Calculated properties

calcium rhodium zinc boride (CaRh₂Zn₂B) (space group P4/mmm)
functional: r²SCAN
Fermi-level DOS projected onto Ca 3d orbitals (per eV per Ca atom): 0.48
Fermi-level DOS projected onto Rh 4d orbitals (per eV per Rh atom): 0.26
Fermi-level DOS projected onto Zn 3d orbitals (per eV per Zn atom): 0.008
Fermi-level DOS projected onto B 2p orbitals (per eV per B atom): 0.28